Simulation summary

| compound | case | theory | remark | Ga 2p core-level shift (CLS) from the mean Ga binding energy in the pristine film [eV] |
|---|---|---|---|---|
| underdense amorphous InGaZnO4 of density 5.24 g/cm³ | Ga atom (with a share of the trapped electrons; neighbours O at 1.87, 1.87 and 1.93 Å; nearest metal Zn at 2.32 Å; 3.42 Å from the defect) at an O vacancy holding one H (charge -1; as H on metal; the missing O was bonded to 1 In and 2 Zn; nearest metals Zn at 1.9 Å, In at 2.4 Å, Zn at 2.8 Å, Ga at 3.2 Å and Ga at 3.4 Å) | HSE06 ΔSCF on r2SCAN geometries | not checked against measurements; a learned potential made the glass; metals trap two of the electrons, and in HSE06 such forms are almost never as stable as charge +1; without the cell's charged background, about 0.2 eV higher per unit of positive charge | -0.85 |